First-principles data

MnFePt (Fmm2, No. 42), -1.5% [001] uniaxial strain; GGA-PBE; density of states within about 0.4 eV of the Fermi level 1.134 states/eV per atom; energy relative to the unstrained cell 1.371 meV/atom